First-principles data

MoHF + F⁻ channel of DEA to gaseous MoHF₂ by B2GP-PLYP-D3(BJ)//ωB97X-D3(BJ) (remark: not checked against measurements) → thermochemical threshold Eth(0 K) 2.01 eV
the gas-phase dissociative electron attachment e⁻ + C2H5Cl → C2H5⁻ + Cl, parent molecule: chloroethane by B2GP-PLYP-D3(BJ)//ωB97X-D3(BJ) (remark: not checked against measurements) → thermochemical threshold Eth(0 K) 3.82 eV
gas-phase dissociative electron attachment e⁻ + WO2(OiPr)2 → WO2(OiPr)⁻ + OiPr by B2GP-PLYP-D3(BJ)//ωB97X-D3(BJ) (remark: not checked against measurements) → thermochemical threshold Eth(0 K) 3.00 eV
gas-phase dissociative ionization e⁻ + SnMe(NMe2)2 → SnMe(NMe2) + NMe2⁺ + 2 e⁻ by ωB97M-V//ωB97X-D3(BJ) (remark: not checked against measurements; a ground state's spin is unsure; the ion is taken intact, though it has a lower isomer) → thermochemical threshold Eth(0 K) 9.83 eV